{"formula": "orthorhombic Rh5Si3", "sg": "Pbam, orthorhombic", "xc": "r2SCAN meta-GGA", "crystal density [g/cm^3]": 9.41, "atomisation energy per atom [eV per atom]": 5.93, "DOS at EF [per eV per atom]": 0.51, "measured": "density = 9.47 g/cm³ (Rh5Ge3 type)"}